Compound & Symmetry & Method & Result \\
\hline
La2CuNiO5 & C2/c & r2SCAN & net spin moment 0.00 μB/atom \\
triclinic Cs$_6$GdRb$_3$Te$_6$ & P1 & PBE & computed E$_g$^dir 1.24 eV \\